First-principles data

Task: estimate the PBEsol result for fluorite-type uranium dinitride.
Answer: computed lowest direct bandgap 0.904 eV

Q: What does r2SCAN give for a nickel atom occupying a cobalt lattice site (site 2 of 2) in Hf3Zr3Co4Si6 (Amm2, no. 38) (1 of 12 replaced)?
A: The mean density of states in a window of roughly ±0.4 eV centred on EF is 0.683 states/eV per atom.

Q: What does r2SCAN give for a phosphorus atom occupying a selenium lattice site (site 2 of 2) in Y8CuSe7 (I4/mmm, no. 139) (1 of 14 replaced)?
A: The cell parameter a is 8.157 Å, the c-axis lattice parameter is 11.53 Å, the ⟨d⟩ from the doped site to its 6 NNs is 2.784 Å and the relative change in volume per atom is -0.347 %.

Q: What does SevenNet-0+D3(BJ) (machine-learned potential) give for InGa2Al2P3Sb2 (C2)?
A: The Hill shear modulus is 20.91 GPa, the polycrystalline Young's modulus (Hill) is 56.51 GPa, the highest zone-center phonon frequency of the computed cell is 384.4 1/cm, the enthalpy of mixing ΔH_mix from the Imm2 end members In3Al2P3Sb2 and Ga3Al2P3Sb2 is 4.309 meV/atom, the Poisson's ratio (Voigt–Reuss–Hill average) is 0.352 and the hardness (Vickers, empirical estimate) is 3.157 GPa.